DFT results

Calculations on gaseous Os(PF3)5 with PBE0-D3(BJ) yield a shortest Os-P distance (centre to ligand) of 2.221 Å, a longest Os-P distance (centre to ligand) of 2.250 Å, an intrinsic atomic orbital charge on the central Os of -0.31 e and a Bader charge on the central Os of -0.10 e.